Computed values

bare Mo(110), reaction [C4H9O3P]H* + MoCl5 → [C4H9O3P]MoCl4* + HCl at a full inhibitor layer of butylphosphonic acid (bound by BuPO3H2 → PC4H10O3* + ½ H2; 5.9 per nm²), 1.54 nm² cell
functional: r2SCAN+rVV10
remark: not checked against measurements; from a constrained structure, not a true saddle
ETS relative to the separated reactants: 3.37 eV